First-principles data

Calculations on MgRh4Ga3 (R-3m) (pressure: 8 GPa) with DFT-PBEsol yield a density of states within about 0.2 eV of the Fermi level of 0.181 states/eV per atom. Calculations on Ir5Co7 (P3m1) with DFT-r2SCAN (remark: not the ground state) yield a magnetic moment of 1.3 μB per atom. With DFT-r2SCAN, we obtain for Cu4Ge2Se3S3 (Pmm2) (Pmm2 order with 50% unlike pairs) a formation energy of -0.3 eV per atom. With GAM, we obtain for PbHg4S5 (I4/mmm) (at 2 GPa) a volume of 24 Å³ per atom. Calculations on Sn6S2SeTe3 (Pmmm) with PET-OMAD-S (machine-learned potential) (remark: without LO-TO splitting) yield a highest zone-center phonon of 164 cm⁻¹. With DFT-r2SCAN, we obtain for TiSi2O6 (C2) (uniaxial ε_[010] = +3.6%, ε_⊥ = 0) a mean distance to the nearest neighbour of 1.641 Å, a shortest distance from O to its first shell of neighbours of 1.618 Å and a longest distance from O to its first shell of neighbours of 1.810 Å. Calculations on HfAlGa2 (P4/mmm) with MACE-MPA-0 (machine-learned potential) yield a lowest optical phonon at the zone centre (negative if imaginary) of 101.6 cm⁻¹. With DFT (LDA), we obtain for Sc4AgNi2Li (R-3m) (remark: doubtful: it includes the strain energy of another functional's geometry) a formation energy of -0.3 eV per atom. Calculations on Bi4SeSTe4 (C2/m) (C2/m ordered phase, 100% dissimilar pairs) with rev-vdW-DF2 yield a computed band gap of 0.4 eV. With DFT-r2SCAN, we obtain for Y4Ir7Pb6 (Im-3m) (uniaxial [001] strain of -0.5%) a density of states within about 0.4 eV of the Fermi level of 0.375 states/eV per atom, an energy relative to the unstrained cell of 0.309 meV/atom and a uniaxial stress, positive in tension of -0.981 GPa. With DFT-r2SCAN, we obtain for HfTi2C2 (P3m1) (pressure: 10 GPa) a change in volume of -5.870 %. With PET-OMat-S (machine-learned potential), we obtain for BaLaAl2O6 (P4/mmm) an elastic constant C44 of 95.57 GPa, a Poisson's ratio (Hill average) of 0.293, a longitudinal speed of sound in a polycrystal of 6.668 km/s, a transverse speed of sound in a polycrystal of 3.608 km/s and an elastic Debye temperature of 527.9 K. Calculations on ZnHg4S4Se (P1) with DFT-PBEsol yield a computed band gap of 0.0 eV. With OFR2, we obtain for SrZn2Sn2 (P21/m) a volume of 24 Å³ per atom. With WC, we obtain for NiMoCl6 (R-3) (remark: doubtful: it includes the strain energy of another functional's geometry) a formation energy of -0.8 eV per atom. Calculations on Sc2In2P3F3 (C2) (uniaxial [010] strain of +1.5%) with DFT-PBEsol yield a volume of 20 Å³ per atom.